GaAs(110)/CuGaSe2(110) heterojunction; r2SCAN+rVV10 with HSE06 band edges; valence offset (film less substrate) 0.347 eV; conduction offset (film less substrate) 0.289 eV